formula & symmetry & measured & functional & result \\
\hline
spinel CdAl₂O₄ & - & - & PBEsol+D3(BJ) & mean high-frequency relative permittivity 3.779; orientationally averaged refractive index in the long-wavelength limit 1.944; optical birefringence (extraordinary minus ordinary) 0.000 \\
BaSrTi2O6 & Amm2 & Ba0.5Sr0.5TiO3 (alloy, Pm-3m): electronic permittivity 5.48 (298 K, square of refractive index, film deposited at 50% OMR, refractive index squared), refractive index 1.97 (film, at 800 nm) & PBE & mean high-frequency relative permittivity 6.058; orientationally averaged refractive index in the long-wavelength limit 2.461 \\